1. NiN2Se2 (space group C2/m, no. 12), holes: HSE06+SOC Seebeck coefficient S at T = 300 K and doping concentration 1e+18 cm⁻³ 420 uV/K, Seebeck coefficient S at T = 300 K and doping concentration 1e+19 cm⁻³ 265 uV/K, Seebeck coefficient S at T = 300 K and doping concentration 1e+20 cm⁻³ 81 uV/K, Seebeck coefficient S at T = 300 K and doping concentration 1e+21 cm⁻³ 16 uV/K
2. CuGa(SO4)2 (space group C2/m), electrons: r2SCAN+SOC Seebeck coefficient S at T = 300 K and doping concentration 1e+18 cm⁻³ -419 uV/K, Seebeck coefficient S at T = 300 K and doping concentration 1e+19 cm⁻³ -227 uV/K, Seebeck coefficient S at T = 300 K and doping concentration 1e+20 cm⁻³ -76 uV/K
3. Rb2S3 (space group Cmc21, no. 36), electrons: r2SCAN+SOC Seebeck coefficient S at T = 300 K and doping concentration 1e+18 cm⁻³ -484 uV/K, Seebeck coefficient S at T = 300 K and doping concentration 1e+19 cm⁻³ -289 uV/K, Seebeck coefficient S at T = 300 K and doping concentration 1e+20 cm⁻³ -118 uV/K, Seebeck coefficient S at T = 300 K and doping concentration 1e+21 cm⁻³ -29 uV/K
4. fibrous red P (space group P-1, no. 2), electrons: r2SCAN+SOC Seebeck coefficient S at T = 300 K and doping concentration 1e+18 cm⁻³ -618 uV/K, Seebeck coefficient S at T = 300 K and doping concentration 1e+19 cm⁻³ -420 uV/K, Seebeck coefficient S at T = 300 K and doping concentration 1e+20 cm⁻³ -230 uV/K, Seebeck coefficient S at T = 300 K and doping concentration 1e+21 cm⁻³ -63 uV/K
5. IrAl3 (space group P63/mmc, no. 194), holes: HSE06+SOC Seebeck coefficient S at T = 300 K and doping concentration 1e+18 cm⁻³ -4 uV/K, Seebeck coefficient S at T = 300 K and doping concentration 1e+19 cm⁻³ -4 uV/K, Seebeck coefficient S at T = 300 K and doping concentration 1e+20 cm⁻³ -4 uV/K, Seebeck coefficient S at T = 300 K and doping concentration 1e+21 cm⁻³ -4 uV/K
6. La4N2S3 (space group Pnnm, no. 58), electrons: HSE06+SOC Seebeck coefficient S at T = 300 K and doping concentration 1e+18 cm⁻³ -498 uV/K, Seebeck coefficient S at T = 300 K and doping concentration 1e+19 cm⁻³ -302 uV/K, Seebeck coefficient S at T = 300 K and doping concentration 1e+20 cm⁻³ -128 uV/K, Seebeck coefficient S at T = 300 K and doping concentration 1e+21 cm⁻³ -29 uV/K
7. Sc2Pt3Si2 (space group Pbam, no. 55), electrons: HSE06+SOC Seebeck coefficient S at T = 300 K and doping concentration 1e+18 cm⁻³ 16 uV/K, Seebeck coefficient S at T = 300 K and doping concentration 1e+19 cm⁻³ 16 uV/K, Seebeck coefficient S at T = 300 K and doping concentration 1e+20 cm⁻³ 15 uV/K, Seebeck coefficient S at T = 300 K and doping concentration 1e+21 cm⁻³ -9 uV/K
8. LaY2ScSe6 (space group R3, no. 146), holes: r2SCAN+SOC Seebeck coefficient S at T = 300 K and doping concentration 1e+18 cm⁻³ 472 uV/K, Seebeck coefficient S at T = 300 K and doping concentration 1e+19 cm⁻³ 282 uV/K, Seebeck coefficient S at T = 300 K and doping concentration 1e+20 cm⁻³ 143 uV/K, Seebeck coefficient S at T = 300 K and doping concentration 1e+21 cm⁻³ 70 uV/K